DFT results

## PdAgF4 (P21/c)
r²SCAN results
density of states within about 0.4 eV of the Fermi level: 0.355 states/eV per atom

## BCuS$_2$ (I$\bar{4}$2d), substitutional lead impurity at the copper site, 10% Pb doping
LDA results
remark: doubtful
net spin moment of the cell: 0.001 μB
largest spin moment on one atom: 0.000 μB